First-principles data

thermal ALD of Mo on Mo(110) from MoH2(EtCp)2, then O2, then CH3OH (doses: 10 Pa for 2 s then 100 Pa for 10 s then 100 Pa for 10 s, with 5 s purges) was studied in a mean-field microkinetic model on optB88-vdW//rev-vdW-DF2 (worse than guessing on published processes) (remark: this model missed its lab check; the precursor already loosens a ligand as it lands; the model has no sink for the precursor's carbon, so any that stays limits growth; saturation is unsure, as dense layers rebuild the surface; self-limited growth, with solid MoO2 favoured), where its net Mo growth per cycle (300 °C) equals 0.21 atoms/nm².